First-principles data

Within TASK on r2SCAN geometries, Si (Fd-3m) with Pb on 3.12% of the Si sites (1.5×10²¹ cm⁻³) (periodic array of neutral dopants, at the undoped r2SCAN lattice, no spin-orbit coupling) (remark: not checked against measurements) is found to have a zone-folding-corrected conduction-band group velocity relative to the undoped band's, at the Fermi level that one electron per dopant would give of 1.02, a fraction of spectral weight remaining in the unfolded conduction band at the one-electron-per-dopant filling level of 95 %, a site-projected CB weight on Pb (at the filling level for 1 electron/dopant) of 5.1 % and a wavefunction weight of the undoped conduction band on the replaced atom, at the nominal Fermi level for one electron per impurity atom of 3.1 %. Within LC-ωPBE-D3(BJ)/SMD//B3LYP-D4 with no outer waters, the aqueous conversion of [TiO(OH)4]²⁻ (distorted square pyramidal, singlet) to [Ti(OH)6]²⁻ (octahedral, singlet) (equation balanced using liquid H2O) (remark: not checked against measurements) is found to have a standard Gibbs free energy change at 25 °C of 30.5 kJ/mol. IrF* → Ir* + F* on H-precovered Ir(211) (5.5 H/nm²) (surface cell area 1.09 nm²) was studied in RPBE//rev-vdW-DF2, where its energy barrier for the surface reaction from the adsorbed initial state equals 1.13 eV, its E_a,rev (from separately adsorbed products) equals 0.06 eV and its transition-state destabilization relative to the clean surface, both energies referenced to the gas (positive = less stable) equals 0.90 eV. a single Mo adatom on the Mo_0.75Au_0.25 surface alloy on Mo(110) (alloyed in the top layer only) was studied in r2SCAN+rVV10 (remark: this method missed its lab check on metal adatoms; the adatom is metastable, as it's lower once it enters or rearranges the surface; the added element's arrangement is assumed), where its adatom adsorption energy, E_ads = E(slab+atom) − E(slab) − E(atom) equals -4.840 eV. Within r2SCAN, fluorine at an interstitial site (Fᵢ) in Ta [#229] (most stable position, F coordination: 6 Ta) (remark: rough, from a coarse k-mesh) is found to have a relaxation volume of 9.5 Å3. Within r2SCAN, an interstitial Ru in 42% H a-SiC:H (charge state +2, E_F at midgap, averaged over the lowest-energy site of each cell) (remark: not checked against measurements; the glass is a bond-switching model) is found to have a formation energy with μ_Ru = E(bulk Ru) of 4.13 eV and a solution energy relative to a free Ru atom of -2.14 eV. Within HSE06, Pca2₁ ZrO₂ with 12.5% Y on cation sites and 6.25% F on anion sites (σ = 0, single SQS configuration, Zr₂₈Y₄O₆₀F₄) is found to have an average clamped static dielectric constant of 23.7, an ε_11^S (static, a = long axis) of 20.5, a static dielectric constant along b at fixed strain of 24.7 and a clamped static relative permittivity along the polar axis c of 25.9. Within optB88-vdW//r2SCAN+rVV10, WF6 adsorbed on a full inhibitor layer of bis(dimethylamino)dimethylsilane (bound by SiMe2(NMe2)2 → SiC4H12N* + C2H6N*; 1.1 per nm²) on bare TiN(100) (1.78 nm² cell) (remark: not checked against measurements) is found to have a molecular adsorption energy, E(surface + molecule) − E(surface) − E(molecule) of -3.03 eV. Si-terminated fluorite NiSi2(111) under a thin melt-quenched TaN layer (151 Å² surface cell, crystal cut with its topmost layer 0.78 Å above the adjacent (Ni) layer, covered by 44 atoms/nm², mean of 2 samples) was studied in r2SCAN (remark: a learned potential made the layer), where its d_Ni-N (mean, added atom–substrate bonds) equals 1.92 Å, its d_Ni-Ta (mean, added atom–substrate bonds) equals 2.95 Å, its d_Si-N (mean, added atom–substrate bonds) equals 1.82 Å and its d_Si-Ta (mean, added atom–substrate bonds) equals 2.75 Å. atomic O adsorbed on β-Si3N4(0001) with 6.0 NH2 and 6.0 NH per nm² (coverage 0.67 per nm²) was studied in rev-vdW-DF2//r2SCAN+rVV10 (remark: not checked against measurements; at best metastable, as a reacted form is lower in r2SCAN+rVV10), where its adsorbate binding energy E_b (more negative = stronger binding) equals -2.74 eV and its adsorption energy E_ads, with ½ E(O₂) as the adsorbate reference equals 0.35 eV. Within r2SCAN, interstitial Al in 3C-SiC [F-43m] (charge +3) is found to have an Al–C interatomic distance (4 closest C neighbours) of 1.89 Å, a stretching force constant between aluminum and each of its 4 nearest carbon atoms of 12.5 eV/Å², an Al–Si interatomic distance (6 closest Si neighbours) of 2.38 Å and a stretching force constant between aluminum and each of its 6 nearest silicon atoms of 9.3 eV/Å². Within ωB97M-V//ωB97X-D3(BJ), the gas-phase ion-pair formation e⁻ + Ta(NtBu)(NMe2)3 → Ta(NtBu)(NMe2)2⁺ + NMe2⁻ + e⁻ (remark: not checked against measurements) is found to have a thermodynamic energy threshold E_thr at 0 K of 9.47 eV.